First-principles data

r2SCAN+rVV10 gives tetragonal Ba5BiP2 in I4/mcm a second-order elastic constant C11 of 58.2 GPa, a second-order elastic constant C12 of 20.2 GPa, a second-order elastic constant C13 of 15.5 GPa, a second-order elastic constant C33 of 48.0 GPa, a second-order elastic constant C44 of 17.7 GPa and a second-order elastic constant C66 of 23.9 GPa. r2SCAN meta-GGA gives tetragonal BaAu2In2 in I4/mmm an electric field gradient V_zz at Ba of 7.29 ×10²¹ V/m², an electric field gradient asymmetry η at the barium nucleus of 0.00, a magnitude of the Ba quadrupole coupling constant of 41.6 MHz, a Ba NQR frequency ν_NQR (highest line) of 20.8 MHz, an electric field gradient V_zz at In of -4.21 ×10²¹ V/m² and an electric field gradient asymmetry η at the indium nucleus of 0.00. r2SCAN+rVV10 predicts that monoclinic CsRbSiTeSe2 in C2/m has a m_h* along b of 1.0 mₑ, a m_h at 13° to the (001) plane normal of 1.2 mₑ and an effective mass of holes at 13° to the a-axis of 2.8 mₑ. r2SCAN meta-GGA predicts that tetragonal Ca2Ni3CuSi4 in P-4m2 has an interband imaginary permittivity ε″ at 3 eV of 7.3 and an interband imaginary permittivity ε″ at 5 eV of 7.5. r2SCAN meta-GGA gives rhombohedral Sc2Co3Ir in R-3m an interband imaginary permittivity ε″ at 0.5 eV of 52, an interband imaginary permittivity ε″ at 0.75 eV of 54, an interband imaginary permittivity ε″ at 1 eV of 53, an interband imaginary permittivity ε″ at 1.25 eV of 40, an interband imaginary permittivity ε″ at 1.5 eV of 34 and an interband imaginary permittivity ε″ at 2 eV of 24. r2SCAN meta-GGA predicts that Pd2ScF8 in C2/m has a magnetic moment per atom of 0.00 μB per atom. r2SCAN+U shifted to the HSE06 gap gives orthorhombic Cs2MnV2O6Br2 in Cmm2 an optical absorption edge at 1 μm⁻¹ (direct transitions only) of 3.17 eV, a calculated excess of the optical onset over the energy gap of 0.02 eV, an optical absorption edge at 10 μm⁻¹ (direct transitions only) of 4.57 eV, an absorption coefficient at 589 nm from direct transitions of 0.00 per μm and an ideal solar conversion efficiency of a 0.5 micron thick PV cell without phonon-assisted absorption of 2.2 %. r2SCAN+U predicts that tetragonal MgGaVO4 in P4_1 has a mean atoms-in-molecules (AIM) basin volume for Mg of 5.3 Å3, a mean atoms-in-molecules (AIM) basin volume for Ga of 6.9 Å3, a mean atoms-in-molecules (AIM) basin volume for V of 7.9 Å3 and a mean atoms-in-molecules (AIM) basin volume for O of 13.5 Å3. r2SCAN meta-GGA gives hexagonal BaHf3N4 in P6_3/mmc a luminous transmittance of a 10 nm thick film of 84 %, a hyperbolic spectral bandwidth Δ(ħω) of 0.00 eV and a ⟨ε_2^inter⟩ (800–2500 nm) of 16. r2SCAN+U+rVV10 shifted to the HSE06 gap predicts that orthorhombic chromium oxybromide in Pmmn has a refractive index n_a at 589 nm of 2.35, a RI at 589 nm (along b) of 2.15 and a refractive index along the c axis at 589 nm of 2.24. r2SCAN meta-GGA gives monoclinic PdAu2Ga4 in C2/m a shear modulus G of 30.8 GPa, a modulus of elasticity of 82.7 GPa, a ν of 0.34, a ρ of 10.4 g/cm^3, a bulk modulus under hydrostatic loading of 77.1 GPa and a universal anisotropy factor A_U of 2.3. r2SCAN meta-GGA predicts that rhombohedral Tl6MoO12 in R-3 has a CBM effective mass of 0.19 mₑ. r2SCAN meta-GGA predicts that hexagonal W2Fe3Co in P6_3/mmc has a ρλ figure of merit along the worst transport axis of 19.6 ×10⁻¹⁶ Ω m² and a transport spin polarisation of 10 %. r2SCAN meta-GGA gives hexagonal Fr2GdF6 in P-62m a Drude plasma energy ħΩ_p of 0.61 eV, a v_F,rms of 0.49 ×10⁵ m/s, a figure of merit ρ_0λ of 71.2 ×10⁻¹⁶ Ω m², a lowest Drude plasma frequency of 0.29 eV, a maximum plasma energy ħω_p of 0.97 eV and a ρ_0λ along the best axis of 30.2 ×10⁻¹⁶ Ω m². r2SCAN meta-GGA gives tetragonal SrCd4O5 in I4/m an effective mass of electrons in the (001) plane of 0.20 mₑ and an electron effective mass along [001] of 0.25 mₑ. r2SCAN meta-GGA gives monoclinic NH4GaBP2O8(OH) in P2_1/c a CBM effective mass of 0.53 mₑ. r2SCAN+rVV10 gives rhombohedral CdAlSbTe in R3m a dE_g/dP of 120 meV/GPa, a calculated slope of E_g versus the natural logarithm of volume of -5.95 eV, a calculated direct-gap volume deformation potential a_V of -5.95 eV and a bulk modulus under hydrostatic loading of 49.4 GPa. r2SCAN meta-GGA predicts that orthorhombic La2CuSi3 in Imm2 has an orbital-resolved DOS at E_F for La 5d (eV⁻¹ per La atom) of 0.76, an orbital-resolved DOS at E_F for La 4f (eV⁻¹ per La atom) of 0.069, an orbital-resolved DOS at E_F for Cu 3d (eV⁻¹ per Cu atom) of 0.082 and an orbital-resolved DOS at E_F for Si 3p (eV⁻¹ per Si atom) of 0.20. r2SCAN meta-GGA gives monoclinic AgMgGe2O6 in C2/c a mean local plus induced spin moment per Ag atom of 1 μB. r2SCAN meta-GGA gives hexagonal niobium carbide in P6_3/mmc a calculated electronic band gap of 0.00 eV. Experimentally, NbC (phase not stated) has a band gap of 0 eV (a metal, no gap). r2SCAN+U predicts that triclinic CoSb3(PO4)6 in P1 has a mean atoms-in-molecules (AIM) basin volume for Co of 7.2 Å3, a mean atoms-in-molecules (AIM) basin volume for Sb of 8.5 Å3, a mean atoms-in-molecules (AIM) basin volume for P of 2.8 Å3 and a mean atoms-in-molecules (AIM) basin volume for O of 15.7 Å3. r2SCAN meta-GGA gives hexagonal Ta4GeC2As in P-6m2 a mean atomic volume of 14.2 Å³ per atom. r2SCAN+rVV10 gives monoclinic Na2Ca2US6 in C2/m a calculated electronic band gap of 1.25 eV. r2SCAN meta-GGA gives rhombohedral SrAu12Al6 in R-3m an occupation n_5d per Au atom of 9.7, an occupied Au 5d band center relative to the Fermi level of -5.14 eV, an occupation n_3p per Al atom of 2.5 and an occupied Al 3p band center relative to the Fermi level of -4.20 eV. r2SCAN+U+rVV10 predicts that monoclinic SrMnCl6 in C2/c has a mean atomic volume of 24.3 Å³ per atom. r2SCAN meta-GGA gives orthorhombic Ni5Pt6P in Immm a shortest Pt–P bond length of 2.49 Å, a shortest Ni–Pt bond length of 2.51 Å and a shortest Ni–Ni bond length of 2.65 Å. r2SCAN meta-GGA gives Fe2RuSi in Pmmm a ⟨ε_2^inter⟩ (800–2500 nm) of 33. r2SCAN meta-GGA predicts that rhombohedral Mg2HfCo9 in R-3m has an electric field gradient V_zz at Mg of 0.09 ×10²¹ V/m², an electric field gradient asymmetry η at the magnesium nucleus of 0.00, a magnitude of the Mg quadrupole coupling constant of 0.439 MHz, a Mg NQR frequency ν_NQR (highest line) of 0.132 MHz, an electric field gradient V_zz at Hf of 24.1 ×10²¹ V/m² and an electric field gradient asymmetry η at the hafnium nucleus of 0.00. r2SCAN meta-GGA predicts that rhombohedral MgCuAu4Zn2 in R-3m (remark: metallic, and in good metals electrons carry most of the heat) has a B/G of 5.19, a longitudinal sound velocity v_L of 3.46 km/s, a v_t of 1.36 km/s, a Debye-averaged speed of sound of 1.54 km/s, a Θ_D of 183 K and a minimum phonon thermal conductivity of 0.55 W m-1 K-1. r2SCAN meta-GGA gives tetragonal SrPd2As2 in I4/mmm a shear modulus G of 37.6 GPa, a modulus of elasticity of 99.0 GPa, a ν of 0.32, a ρ of 7.52 g/cm^3, a bulk modulus under hydrostatic loading of 90.0 GPa and a universal anisotropy factor A_U of 0.45. r2SCAN meta-GGA predicts that orthorhombic LaCuGe2 in Cmcm has an interband imaginary permittivity ε″ at 0.5 eV of 69, an interband imaginary permittivity ε″ at 0.75 eV of 39, an interband imaginary permittivity ε″ at 1 eV of 31, an interband imaginary permittivity ε″ at 1.25 eV of 28, an interband imaginary permittivity ε″ at 1.5 eV of 25 and an interband imaginary permittivity ε″ at 2 eV of 21. r2SCAN meta-GGA predicts that tetragonal V4AlSn in P4/mmm has a Drude plasma energy ħΩ_p of 2.06 eV, a v_F,rms of 1.57 ×10⁵ m/s, a figure of merit ρ_0λ of 20.3 ×10⁻¹⁶ Ω m², a lowest Drude plasma frequency of 0.91 eV, a maximum plasma energy ħω_p of 2.45 eV and a ρ_0λ along the best axis of 14.6 ×10⁻¹⁶ Ω m².